Simulation summary

Cu3 Hg4 Pt1 (Pmmm)
functional: HSE06
volume: 16.8 Å³/atom

Ce1 I2 O1 (R3m)
functional: SevenNet-l3i5+D3(BJ) (machine-learned potential)
lowest optical phonon at the zone centre (negative if imaginary): 59.87 cm⁻¹